DFT results

Ca<sub>3</sub>Au<sub>2</sub>In<sub>4</sub> (space group C2/m)
functional: r2SCAN
average Bader charge of Ca: 1.40 e
average Bader charge of Au: -1.31 e
average Bader charge of In: -0.40 e

NaH<sub>2</sub>PO<sub>4</sub>·H<sub>2</sub>O (space group Pna2<sub>1</sub>)
functional: r2SCAN
average Bader charge of Na: 0.91 e
average Bader charge of H: 0.64 e
average Bader charge of P: 3.87 e
average Bader charge of O: -1.47 e

Cs<sub>4</sub>LiCa<sub>3</sub>Br<sub>12</sub> (space group Im-3m)
functional: r2SCAN+rVV10
average Bader charge of Cs: 0.87 e
average Bader charge of Li: 0.91 e
average Bader charge of Ca: 1.54 e
average Bader charge of Br: -0.75 e

RbBaCoH<sub>6</sub> (space group F-43m)
functional: r2SCAN
average Bader charge of Rb: 0.78 e
average Bader charge of Ba: 1.52 e
average Bader charge of Co: 0.45 e
average Bader charge of H: -0.46 e

C<sub>12</sub>H<sub>16</sub>Cd<sub>5</sub>Cl<sub>2</sub>N<sub>28</sub>O<sub>2</sub> (space group P-1)
functional: r2SCAN+rVV10
average Bader charge of Cd: 1.31 e
average Bader charge of C: 0.53 e
average Bader charge of O: -1.13 e
average Bader charge of N: -0.37 e
average Bader charge of H: 0.06 e
average Bader charge of Cl: -0.65 e

TiRu<sub>3</sub>Al<sub>2</sub> (space group P4/mmm)
functional: r2SCAN
average Bader charge of Ti: 1.47 e
average Bader charge of Ru: -1.81 e
average Bader charge of Al: 1.98 e

Na2BeB2O5 (space group C2/c)
functional: r2SCAN
average Bader charge of Na: 0.89 e
average Bader charge of Be: 1.76 e
average Bader charge of B: 2.41 e
average Bader charge of O: -1.67 e

Y4CI5 (space group C2/m)
functional: r2SCAN+rVV10
average Bader charge of Y: 1.61 e
average Bader charge of C: -2.59 e
average Bader charge of I: -0.77 e

CaNiGa3 (space group Cmcm)
functional: r2SCAN
average Bader charge of Ca: 1.38 e
average Bader charge of Ni: -0.62 e
average Bader charge of Ga: -0.25 e

Sr<sub>5</sub>AuIn<sub>4</sub> (space group P4/mmm)
functional: r2SCAN
average Bader charge of Sr: 1.29 e
average Bader charge of Au: -1.47 e
average Bader charge of In: -1.25 e

Y2MnC4 (space group P-1)
functional: r2SCAN
average Bader charge of Y: 1.87 e
average Bader charge of Mn: 0.85 e
average Bader charge of C: -1.15 e

Mg4Ru2GeSi (space group P-6m2)
functional: r2SCAN
average Bader charge of Mg: 1.52 e
average Bader charge of Ru: -2.54 e
average Bader charge of Ge: -0.60 e
average Bader charge of Si: -0.38 e

Chevrel-phase KMo<sub>6</sub>S<sub>8</sub>
functional: r2SCAN
average Bader charge of K: 0.83 e
average Bader charge of Mo: 1.06 e
average Bader charge of S: -0.90 e

Sc4Co3Ir (space group Pmmm)
functional: r2SCAN
average Bader charge of Sc: 1.48 e
average Bader charge of Co: -1.30 e
average Bader charge of Ir: -2.03 e

RbGeON (space group Pca21)
functional: r2SCAN
average Bader charge of Rb: 0.84 e
average Bader charge of Ge: 2.20 e
average Bader charge of O: -1.37 e
average Bader charge of N: -1.67 e

LuCu<sub>6</sub>O<sub>8</sub>I (space group Fm-3m)
functional: r2SCAN
average Bader charge of Lu: 2.25 e
average Bader charge of Cu: 1.18 e
average Bader charge of I: -0.57 e
average Bader charge of O: -1.10 e

C4H7I2NS2 (space group Cc)
functional: r2SCAN+rVV10
average Bader charge of C: 0.19 e
average Bader charge of H: 0.07 e
average Bader charge of N: -1.27 e
average Bader charge of S: 0.14 e
average Bader charge of I: -0.14 e

CrPd<sub>12</sub>Bi<sub>3</sub> (space group P4/mmm)
functional: r2SCAN
average Bader charge of Cr: 0.96 e
average Bader charge of Pd: -0.25 e
average Bader charge of Bi: 0.69 e

La(BF<sub>4</sub>)<sub>3</sub> (space group P6<sub>3</sub>/m)
functional: r2SCAN
average Bader charge of La: 2.50 e
average Bader charge of B: 2.52 e
average Bader charge of F: -0.84 e

YSc<sub>2</sub>Mg<sub>9</sub> (space group R-3m)
functional: r2SCAN
average Bader charge of Y: 1.32 e
average Bader charge of Sc: 1.08 e
average Bader charge of Mg: 0.52 e

CuNi(SO<sub>4</sub>)<sub>2</sub> (space group P2<sub>1</sub>/c)
functional: r2SCAN+U
average Bader charge of Cu: 1.36 e
average Bader charge of Ni: 1.47 e
average Bader charge of S: 4.10 e
average Bader charge of O: -1.38 e

Ni6SnSb (space group Pmm2)
functional: r2SCAN
average Bader charge of Ni: -0.14 e
average Bader charge of Sn: 0.52 e
average Bader charge of Sb: 0.30 e

TaRu (space group P4/mmm)
functional: r2SCAN
average Bader charge of Ta: 1.20 e
average Bader charge of Ru: -1.20 e

ScCo3 (space group P63/mmc)
functional: r2SCAN
average Bader charge of Sc: 1.53 e
average Bader charge of Co: -0.51 e

CaMgGeO<sub>4</sub> (space group Pnma)
functional: r2SCAN
average Bader charge of Ca: 1.62 e
average Bader charge of Mg: 1.76 e
average Bader charge of Ge: 2.38 e
average Bader charge of O: -1.44 e

Sc<sub>6</sub>Sb<sub>2</sub>As<sub>3</sub>Te (space group C2/m)
functional: r2SCAN
average Bader charge of Sc: 1.63 e
average Bader charge of Sb: -1.56 e
average Bader charge of As: -1.78 e
average Bader charge of Te: -1.31 e

GeTa<sub>3</sub>(PO<sub>4</sub>)<sub>6</sub> (space group R3)
functional: r2SCAN
average Bader charge of Ge: 2.75 e
average Bader charge of Ta: 3.05 e
average Bader charge of P: 3.93 e
average Bader charge of O: -1.48 e

Sc2HfCu (space group P4/mmm)
functional: r2SCAN
average Bader charge of Sc: 1.30 e
average Bader charge of Hf: -1.05 e
average Bader charge of Cu: -1.55 e

Ca<sub>3</sub>MgAu<sub>3</sub> (space group Cmcm)
functional: r2SCAN
average Bader charge of Ca: 1.39 e
average Bader charge of Mg: 1.24 e
average Bader charge of Au: -1.80 e

ThNp2F11 (space group Ibam)
functional: r2SCAN+U
average Bader charge of Th: 3.09 e
average Bader charge of Np: 2.68 e
average Bader charge of F: -0.77 e

UO2(H3PO2)(H2PO2)2 (space group P212121)
functional: r2SCAN
average Bader charge of U: 3.14 e
average Bader charge of H: -0.37 e
average Bader charge of P: 3.43 e
average Bader charge of O: -1.35 e

LaCoAl (space group P2<sub>1</sub>/c)
functional: r2SCAN
average Bader charge of La: 1.15 e
average Bader charge of Co: -2.13 e
average Bader charge of Al: 0.98 e